Computed values

Task: estimate the G0W0 from r2SCAN result for Rb2Ge2O5 in R32 (gap: G0W0).
Answer: calculated smallest direct gap from G₀W₀, neglecting the electron–hole interaction 6.47 eV

Q: What does G0W0 from r2SCAN give for orthorhombic Rb3PO2S2 in Pnma (gap: G0W0)?
A: The calculated smallest direct gap from G₀W₀, neglecting the electron–hole interaction is 5.95 eV.

Q: What does G0W0 from r2SCAN give for monoclinic lithium azide in C2/m (gap: G0W0)?
A: The calculated smallest direct gap from G₀W₀, neglecting the electron–hole interaction is 7.83 eV.

Task: estimate the G0W0 from r2SCAN result for monoclinic Ga2SnGeO2(BO3)2 in P2_1/m (gap: G0W0).
Answer: calculated smallest direct gap from G₀W₀, neglecting the electron–hole interaction 5.17 eV

Task: estimate the G0W0 from r2SCAN result for monoclinic CsAgP2O6 in C2 (gap: G0W0).
Answer: calculated smallest direct gap from G₀W₀, neglecting the electron–hole interaction 5.75 eV

Q: What does G0W0 from r2SCAN give for SnWO4 in Cc (gap: G0W0)?
A: The calculated smallest direct gap from G₀W₀, neglecting the electron–hole interaction is 2.33 eV.

Q: What does G0W0 from r2SCAN give for orthorhombic potassium metatitanate in Cmc2_1 (gap: G0W0)?
A: The calculated smallest direct gap from G₀W₀, neglecting the electron–hole interaction is 6.44 eV.

Task: estimate the G0W0 from r2SCAN result for rhombohedral Li2HfS3 in R-3 (gap: G0W0).
Answer: calculated smallest direct gap from G₀W₀, neglecting the electron–hole interaction 3.44 eV

Q: What does G0W0 from r2SCAN give for triclinic Sr3Ca2SnS6 in P1 (gap: G0W0)?
A: The calculated smallest direct gap from G₀W₀, neglecting the electron–hole interaction is 3.36 eV.

Q: What does G0W0 from r2SCAN give for tetragonal Cs2Ti3O7 in P-42_1m (gap: G0W0)?
A: The calculated smallest direct gap from G₀W₀, neglecting the electron–hole interaction is 6.61 eV.

Q: What does G0W0 from r2SCAN give for Ruddlesden–Popper Sr3Zr2O7 in Cmc2_1 (gap: G0W0)?
A: The calculated smallest direct gap from G₀W₀, neglecting the electron–hole interaction is 6.08 eV.